Zr3Al3N [Fd-3m] by r²SCAN => reflectivity at 450 nm 46 %, reflectivity at 550 nm 46 %, reflectivity at 633 nm 45 %, reflectivity at 650 nm 45 %
CsIn₂NpI₆ (cesium indium neptunium iodide) [R3, No. 146] by r2SCAN+U => formation energy from the elements -1.1 eV atom⁻¹
Rb₄Pa₃US₁₂ (rubidium protactinium uranium sulfide) [Im3̄m, No. 229] by r2SCAN+rVV10 => Rb 4p electron count per atom (filled states) 6.0, centroid of the occupied Rb 4p PDOS (E_VBM = 0) -10.15 eV, Pa 6d electron count per atom (filled states) 2.8, Pa 5f electron count per atom (filled states) 1.7, centroid of the occupied Pa 5f PDOS (E_VBM = 0) -1.60 eV, U 6d electron count per atom (filled states) 2.7
CaAuZn11 [C2/m] by r²SCAN => electric field gradient (EFG) Vzz at calcium nuclei -0.47 ×10²¹ V/m², η of the EFG at Ca 0.47, abs(CQ) for Ca 0.468 MHz, highest Ca NQR frequency 0.098 MHz
TaVIrPt [Pmmm] by r²SCAN => plasma frequency 4.61 eV, root mean square (RMS) electron velocity on the Fermi surface 4.94 ×10⁵ m/s, figure of merit ρ0λ 12.6 ×10⁻¹⁶ Ω m², minimum plasma frequency 4.31 eV, max. plasma freq. 5.05 eV, best-axis ρλ 11.1 ×10⁻¹⁶ Ω m²
intermetallic Mg₆Pd₅Au [Cmmm, No. 65] by r²SCAN => hyperbolic bandwidth 0.00 eV, average interband ε₂ between 800 and 2500 nm 14
Y₂NiAs (yttrium nickel arsenide) [Amm2, No. 38] by r²SCAN (remark: metallic, and in good metals electrons carry most of the heat) => Pugh's ratio B/G 1.69, longitudinal sound velocity vL 5.18 km/s, vt 2.98 km/s, mean sound speed 3.31 km/s, TD 355 K, κL,min 0.81 W m⁻¹ K⁻¹
FrLi2Bi [Pmmn] by r2SCAN+rVV10 shifted to the HSE06 gap => computed onset–gap separation (E_onset − E_gap) 0.60 eV, energy at which direct absorption first reaches 10 per micrometre 1.91 eV, α at 589 nm (direct transitions only) 12 per μm, ideal solar cell efficiency for a 0.5 μm thick absorber with direct absorption only 13.7 %